GaAlAs2 (P-4m2) with Se on 1.56% of the As sites (3.4×10²⁰ cm⁻³), ordered alloy, periodic array of neutral dopants, at the undoped r2SCAN lattice, no spin-orbit coupling by r2SCAN (remark: the same calculation in HSE06 missed its lab check; the sampled k-points may miss some valleys) => rise of the absorption edge (undoped host with as many electrons in jellium) 0.309 eV, optical effective mass (undoped host with as many electrons in jellium) 0.276 m_e, unscreened plasma energy (undoped host with as many electrons in jellium) 1.31 eV
F-substituted R3m InGaZnO4 (O-site fraction 1%, dopant density 4.9×10²⁰ cm⁻³), crystal with Ga and Zn in separate layers, periodic array of neutral dopants, site beside 1 Ga and 3 Zn, at the undoped r2SCAN lattice, site symmetry 3m, no spin-orbit coupling by r2SCAN (remark: the same calculation in HSE06 missed its lab check; another form is close in energy, and other methods may prefer it) => rise of the absorption edge (undoped host with as many electrons in rigid bands) 0.794 eV, optical effective mass (undoped host with as many electrons in rigid bands) 0.354 m_e, unscreened plasma energy (undoped host with as many electrons in rigid bands) 1.38 eV
Zn2SnO4 (P4122) with H on 3.12% of the O sites (1.5×10²¹ cm⁻³), periodic array of neutral dopants, site beside 3 Zn and 1 Sn, at the undoped r2SCAN lattice, site symmetry 1, no spin-orbit coupling by HSE06 on r2SCAN geometries (remark: this method missed its lab check) => rise of the absorption edge (undoped host with as many electrons in rigid bands) 1.384 eV, optical effective mass (undoped host with as many electrons in rigid bands) 0.454 m_e, unscreened plasma energy (undoped host with as many electrons in rigid bands) 2.17 eV
ZnSe (F-43m) with P on 1.56% of the Se sites (3.4×10²⁰ cm⁻³), periodic array of neutral dopants, at the undoped r2SCAN lattice, no spin-orbit coupling by r2SCAN (remark: the same calculation in HSE06 missed its lab check) => rise of the absorption edge (undoped host with as many holes in rigid bands) 0.186 eV, optical effective mass (undoped host with as many holes in rigid bands) 0.680 m_e, unscreened plasma energy (undoped host with as many holes in rigid bands) 0.835 eV
ZnTe (F-43m) at a substitutional Sb doping level of 5.6×10²⁰ cm⁻³ (Te-site dopant fraction x = 3.12%), periodic array of neutral dopants, at the undoped r2SCAN+rVV10 lattice, no spin-orbit coupling by TASK on r2SCAN geometries (remark: the same calculation in HSE06 missed its lab check) => rise of the absorption edge 0.138 eV, optical effective mass of the holes 0.527 m_e, unscreened plasma energy 1.21 eV
GaAlAs2 (P-4m2) with Cd on 6.25% of the Al sites (6.8×10²⁰ cm⁻³), ordered alloy, periodic array of neutral dopants, at the undoped r2SCAN lattice, no spin-orbit coupling by LAK on r2SCAN geometries (remark: the same calculation in HSE06 missed its lab check) => rise of the absorption edge (undoped host with as many holes in rigid bands) 0.220 eV, optical effective mass (undoped host with as many holes in rigid bands) 0.498 m_e, unscreened plasma energy (undoped host with as many holes in rigid bands) 1.38 eV